{"formula": "AlZnSbTe", "sg": "Pmn2_1, #31", "case": "Zr_Al", "xc": "the study of a defect in HSE06 (with r²SCAN+rVV10's lattice and size correction)", "EC − ED for Zr (HSE06) [eV]": 1.12, "HSE06 defect acceptor level above the VBM [eV]": 1.93, "depth of the deepest CTL from the closest band edge (HSE06 hybrid functional) [eV]": 1.09}